Simulation summary

Mg2RhNiSb2 in Ibam, (010) surface, 6.2 Å film
functional: DFT-HSE06
calculated energy band gap: 0.00 eV

bismuth selenobromide in P63mc, sheet, thickness 1 layer
functional: HSE12
calculated energy band gap: 2.46 eV
experiment: bulk BiSeBr (Pnma): optical gap 1.54 eV (light polarised E perpendicular to c)

Ba2GeNAs (010) in P21/m, film thickness 6.3 Å
functional: DFT-HSE06
calculated energy band gap: 0.64 eV

NbZrI6 in C2/m
functional: MS-B86bl
calculated energy band gap: 0.00 eV

Mn3N in P-6m2, (11-20) surface, 5.1 Å film
functional: DFT-HSE06
calculated energy band gap: 0.00 eV

Nb2Fe in I4/mmm, (100) surface, 6.2 Å film
functional: DFT-HSE06
calculated energy band gap: 0.00 eV

fergusonite LuNbO4 in C2/c
functional: HISS+SOC
calculated energy band gap: 6.09 eV

Co2CdMgLi4N4 in Pm
functional: DFT (LDA)
remark: not the ground state
calculated energy band gap: 0.00 eV

Co4Nb2V5Hf in I4/mmm
functional: DFT-r2SCAN
remark: doubtful
calculated energy band gap: 0.00 eV

ReCrSc2CSi2 in P1
functional: DFT-HSE06
calculated energy band gap: 0.00 eV

Ti3AsSe3 in P63/m, (0001) surface, 8.8 Å film
functional: HSEsol
calculated energy band gap: 0.00 eV

Ga2SSe2 (010) in Cm, film thickness 5.6 Å
functional: HSE12s
calculated energy band gap: 2.68 eV